{"formula": "hydroxylated hexagonal La2O3(0001), with 10.0 OH per nm²", "case": "reaction O-H* + HfCl4 → O-HfCl3* + HCl at a full inhibitor layer of butanethiol (bound by BuSH + OH* → C4H9S* + H2O; 5.8 per nm²), less one molecule per cell,, 1.20 nm² cell, gas at 10 Pa", "xc": "transition-state theory on optB88-vdW//r²SCAN+rVV10", "remark": "not checked against measurements; from a constrained structure, not a true saddle; the separated products may be too high; the slab has a lower form; the surface has many forms, and lower ones may exist; the true top may be higher; with estimated vibrations", "log10 of net reaction events per site per second at 150 °C, disregarding competing reactions": -0.7, "log10 of net reaction events per site per second at 250 °C, disregarding competing reactions": -0.6, "log10 of net reaction events per site per second at 350 °C, disregarding competing reactions": -0.6}
{"formula": "bare TiN(100)", "case": "reaction Mo(cht)(CO)3 → Mo(cht)(CO)2* + CO* (and then CO leaves to the gas; Mo(cht)(CO)3 = tricarbonyl(cycloheptatriene)molybdenum) at a full inhibitor layer of pyridine (bound by pyridine → C5H4N* + ½ H2; 4.5 per nm²), less one molecule per cell,, 1.78 nm² cell, gas at 10 Pa", "xc": "transition-state theory on r²SCAN+rVV10", "remark": "not checked against measurements; a spectator ligand has slipped on or left its metal; an unconfirmed saddle; its electronic state is in doubt; with estimated vibrations", "log10 of net reaction events per site per second at 150 °C, disregarding competing reactions": -17.0, "log10 of net reaction events per site per second at 250 °C, disregarding competing reactions": -14.4, "log10 of net reaction events per site per second at 350 °C, disregarding competing reactions": -12.6}
{"formula": "clean (100) surface of TiC", "case": "reaction HfCp(NMe2)3 → Hf(C5H5)(NMe2)2* + NMe2* (HfCp(NMe2)3 = (cyclopentadienyl)tris(dimethylamido)hafnium), 1.21 nm² cell, gas at 10 Pa", "xc": "transition-state theory on rev-vdW-DF2//r²SCAN+rVV10", "remark": "this method missed its lab check on sticking probabilities; a higher saddle may lie on the way; crowded by its periodic images; the product can fall back, so it assumes a further step that takes 1 s; the saddle covers only part of the step; the saddle may be that of another motion", "log10 of net reaction events per site per second at 150 °C, disregarding competing reactions": -1.1, "log10 of net reaction events per site per second at 250 °C, disregarding competing reactions": -4.7, "log10 of net reaction events per site per second at 350 °C, disregarding competing reactions": -7.1, "log10 of net reaction events per site per second at 450 °C, disregarding competing reactions": -8.8}
{"formula": "0.50 ML O/Mo(110) in the (2×1) phase (3-fold hollow sites)", "case": "reaction RuCp2 → C10H9Ru* + H* (by C-H scission, with the H going to the surface's O; RuCp2 = bis(cyclopentadienyl)ruthenium), 1.12 nm² cell, gas at 10 Pa", "xc": "transition-state theory on rev-vdW-DF2//r²SCAN+rVV10", "remark": "this method missed its lab check on sticking probabilities; the product can fall back, so it assumes a further step that takes 1 s; with estimated vibrations", "log10 of net reaction events per site per second at 150 °C, disregarding competing reactions": -8.5, "log10 of net reaction events per site per second at 250 °C, disregarding competing reactions": -9.4, "log10 of net reaction events per site per second at 350 °C, disregarding competing reactions": -10.0, "log10 of net reaction events per site per second at 450 °C, disregarding competing reactions": -10.4}
{"formula": "α-cristobalite SiO2(101) with a surface OCH3 density of 4.9 nm⁻²", "case": "reaction OMe* + MoOCl4 → MoOCl4(OMe)* (bound by one of its O in the place of that OMe), 1.63 nm² cell, gas at 10 Pa", "xc": "transition-state theory on ωB97M-V//r²SCAN+rVV10", "remark": "r2SCAN+rVV10 missed its lab check on sticking probabilities; an unconfirmed saddle; the product can fall back, so it assumes a further step that takes 1 s; with estimated vibrations", "log10 of net reaction events per site per second at 150 °C, disregarding competing reactions": -13.1, "log10 of net reaction events per site per second at 250 °C, disregarding competing reactions": -13.4, "log10 of net reaction events per site per second at 350 °C, disregarding competing reactions": -13.6, "log10 of net reaction events per site per second at 450 °C, disregarding competing reactions": -13.7}
{"formula": "a-Al2O3 (F coverage: 7.2 nm⁻²)", "case": "reaction Hf(MeCp)2Me(OMe) → Hf(MeCp)2(OMe)* + Me* (Hf(MeCp)2Me(OMe) = methoxo(methyl)bis(methylcyclopentadienyl)hafnium), 2.22 nm² cell, gas at 10 Pa", "xc": "transition-state theory on r²SCAN+rVV10", "remark": "this method missed its lab check on sticking probabilities; a lower path may exist; a structure isn't fully relaxed; one patch of a glass that a learned potential made; the product can fall back, so it assumes a further step that takes 1 s; the slab has a lower form; with estimated vibrations", "log10 of net reaction events per site per second at 150 °C, disregarding competing reactions": -9.8, "log10 of net reaction events per site per second at 250 °C, disregarding competing reactions": -7.9, "log10 of net reaction events per site per second at 350 °C, disregarding competing reactions": -6.9, "log10 of net reaction events per site per second at 450 °C, disregarding competing reactions": -7.9}
{"formula": "a-HfO2 (6.7 OH/nm²)", "case": "reaction C8H11O2Si* + H2O → C8H12O3Si + H* at a full inhibitor layer of trimethoxy(phenyl)silane (bound by SiPh(OMe)3 + H* → SiC8H11O2* + CH4O; 2.5 per nm²), 1.19 nm² cell, gas at 10 Pa", "xc": "transition-state theory on r²SCAN+rVV10", "remark": "this method missed its lab check on layers' densities and losses; a higher saddle may lie on the way; one patch of a glass that a learned potential made; the loss may only thin the layer; with estimated vibrations", "log10 of net reaction events per site per second at 150 °C, disregarding competing reactions": -7.5, "log10 of net reaction events per site per second at 250 °C, disregarding competing reactions": -5.5, "log10 of net reaction events per site per second at 350 °C, disregarding competing reactions": -4.0, "log10 of net reaction events per site per second at 450 °C, disregarding competing reactions": -3.0}
{"formula": "amorphous Si3N4 with 4.3 NH2 and 4.3 NH per nm², carrying the product of N-H* + MoO2(acac)2 → N-MoO2(acac)* + Hacac", "case": "reaction MoO2(acac)* + H2 → MoHO2* + Hacac, 2.33 nm² cell, gas at 10 Pa", "xc": "transition-state theory on rev-vdW-DF2//r²SCAN+rVV10", "remark": "not checked against measurements; its edge-sharing tetrahedra may be unusually reactive; one patch of a glass that a learned potential made; the precursor's own reaction is doubtful; the reference surface relaxed to a lower form; the slab has a lower form", "log10 of net reaction events per site per second at 150 °C, disregarding competing reactions": -13.0, "log10 of net reaction events per site per second at 250 °C, disregarding competing reactions": -10.0, "log10 of net reaction events per site per second at 350 °C, disregarding competing reactions": -8.0, "log10 of net reaction events per site per second at 450 °C, disregarding competing reactions": -6.5}
{"formula": "clean cobalt (0001) surface", "case": "reaction RuCp2 → C10H9Ru* + H* (by C-H scission; RuCp2 = bis(cyclopentadienyl)ruthenium), 0.84 nm² cell, gas at 10 Pa", "xc": "transition-state theory on rev-vdW-DF2//r²SCAN+rVV10", "remark": "this method missed its lab check on sticking probabilities; a higher saddle may lie on the way; assumes that the H is carried off; crowded by its periodic images; the adsorbed molecule has a nearly broken bond; with estimated vibrations", "log10 of net reaction events per site per second at 150 °C, disregarding competing reactions": 4.2, "log10 of net reaction events per site per second at 250 °C, disregarding competing reactions": 4.2, "log10 of net reaction events per site per second at 350 °C, disregarding competing reactions": 4.1, "log10 of net reaction events per site per second at 450 °C, disregarding competing reactions": 4.1}
{"formula": "clean copper (111) surface", "case": "reaction [C4H9S]* + Ru(EtCp)(NC4H4) → EtCp* + [C4H9S]Ru(NC4H4) (Ru(EtCp)(NC4H4) = (ethylcyclopentadienyl)(pyrrolyl)ruthenium) at a full inhibitor layer of butanethiol (bound by BuSH → C4H9S* + ½ H2; 6.1 per nm²), less one molecule per cell,, 1.48 nm² cell, gas at 10 Pa", "xc": "transition-state theory on r²SCAN+rVV10", "remark": "not checked against measurements; an inhibitor lifts off the surface, over an unknown barrier; an unconfirmed saddle; includes a rearrangement of the surface; the top may be a constrained point on the way into the layer; with estimated vibrations", "log10 of net reaction events per site per second at 150 °C, disregarding competing reactions": -27.2, "log10 of net reaction events per site per second at 250 °C, disregarding competing reactions": -21.2, "log10 of net reaction events per site per second at 350 °C, disregarding competing reactions": -17.1}
{"formula": "clean (110) surface of NiAl", "case": "reaction MoCl5 → MoCl4* + Cl* at a full inhibitor layer of butanethiol (bound by BuSH → C4H9S* + ½ H2; 6.5 per nm²), less one molecule per cell,, 0.92 nm² cell, gas at 10 Pa", "xc": "transition-state theory on rev-vdW-DF2//r²SCAN+rVV10", "remark": "not checked against measurements; each molecule is taken to wait as the bound ion; from a constrained structure, not a true saddle; the adsorbed precursor is ionized, so this holds only at about one per cell; the inhibitors move aside, over an unknown barrier; the product can fall back, so it assumes a further step that takes 1 s; the reference layer relaxed to a lower form; the top may be a constrained point on the way into the layer; with estimated vibrations", "log10 of net reaction events per site per second at 250 °C, disregarding competing reactions": -11.1, "log10 of net reaction events per site per second at 400 °C, disregarding competing reactions": -11.3, "log10 of net reaction events per site per second at 550 °C, disregarding competing reactions": -11.7}
{"formula": "amorphous WO3 with 4.1 OH/nm² (model of the native oxide on W)", "case": "reaction C4H10O3P* + H* → BuPO3H2 at a full inhibitor layer of butylphosphonic acid (bound by BuPO3H2 + OH* → PC4H10O3* + H2O; 1.4 per nm²), 1.46 nm² cell", "xc": "transition-state theory on r²SCAN+rVV10", "remark": "this method missed its lab check on layers' densities and losses; one patch of a glass that a learned potential made; the reference surface relaxed to a lower form", "log10 of net reaction events per site per second at 150 °C, disregarding competing reactions": -8.9, "log10 of net reaction events per site per second at 250 °C, disregarding competing reactions": -3.2, "log10 of net reaction events per site per second at 350 °C, disregarding competing reactions": 0.7, "log10 of net reaction events per site per second at 450 °C, disregarding competing reactions": 3.4}
{"formula": "hydroxylated m-ZrO2(-111) with 4.5 × 10¹⁴ bridging OH/cm²", "case": "reaction O-H* + HfCp2Cl2 → O-Hf(C5H5)Cl2* + CpH (HfCp2Cl2 = dichlorobis(cyclopentadienyl)hafnium), 1.33 nm² cell, gas at 10 Pa", "xc": "transition-state theory on optB88-vdW//r²SCAN+rVV10", "remark": "r2SCAN+rVV10 missed its lab check on sticking probabilities; a higher saddle may lie on the way; a lower path may exist; includes a rearrangement of the surface; other bonds change too", "log10 of net reaction events per site per second at 150 °C, disregarding competing reactions": 2.1, "log10 of net reaction events per site per second at 250 °C, disregarding competing reactions": 3.8, "log10 of net reaction events per site per second at 350 °C, disregarding competing reactions": 3.6, "log10 of net reaction events per site per second at 450 °C, disregarding competing reactions": 3.2}
{"formula": "amorphous TiO2 with 4.1 OH per nm², carrying the product of O-H* + RuCpEt(CO)2 → O-Ru(C5H5)(CO)2* + C2H6", "case": "reaction Ru(C5H5)(CO)2* + H2 → RuH(C5H5)(CO)2* + H* (with that H on an atom that held the fragment), 1.46 nm² cell, gas at 10 Pa", "xc": "transition-state theory on r²SCAN+rVV10", "remark": "not checked against measurements; a by-product's leaving isn't counted; a product has no bond to the surface, and might desorb; one patch of a glass that a learned potential made; other bonds change too; the product can fall back, so it assumes a further step that takes 1 s", "log10 of net reaction events per site per second at 150 °C, disregarding competing reactions": -11.7, "log10 of net reaction events per site per second at 250 °C, disregarding competing reactions": -8.8, "log10 of net reaction events per site per second at 350 °C, disregarding competing reactions": -6.9, "log10 of net reaction events per site per second at 450 °C, disregarding competing reactions": -6.7}
{"formula": "clean rhodium (111) surface", "case": "reaction HfCl4 → HfCl3* + Cl* at a full inhibitor layer of (dimethylamino)trimethylsilane (bound by SiMe3(NMe2) → SiC5H14N* + ½ H2; 2.0 per nm²), less one molecule per cell,, 0.99 nm² cell, gas at 10 Pa", "xc": "transition-state theory on rev-vdW-DF2//r²SCAN+rVV10", "remark": "not checked against measurements; its electronic state is in doubt; r2SCAN+rVV10's magnetism here may be an artefact; the product can fall back, so it assumes a further step that takes 1 s; with estimated vibrations", "log10 of net reaction events per site per second at 150 °C, disregarding competing reactions": 3.9, "log10 of net reaction events per site per second at 250 °C, disregarding competing reactions": 3.5, "log10 of net reaction events per site per second at 350 °C, disregarding competing reactions": 3.1}
{"formula": "bare W(110)", "case": "reaction [C4H9S]* + MoCl5 → Cl* + [C4H9S]MoCl4 at a full inhibitor layer of butanethiol (bound by BuSH → C4H9S* + ½ H2; 6.1 per nm²), less one molecule per cell,, 1.48 nm² cell, gas at 10 Pa", "xc": "transition-state theory on optB88-vdW//r²SCAN+rVV10", "remark": "not checked against measurements; from a constrained structure, not a true saddle; the adsorbed precursor is ionized, so this holds only at about one per cell; the reference layer relaxed to a lower form; the top may be a constrained point on the way into the layer; with estimated vibrations", "log10 of net reaction events per site per second at 250 °C, disregarding competing reactions": -0.6, "log10 of net reaction events per site per second at 400 °C, disregarding competing reactions": 3.2, "log10 of net reaction events per site per second at 550 °C, disregarding competing reactions": 3.6}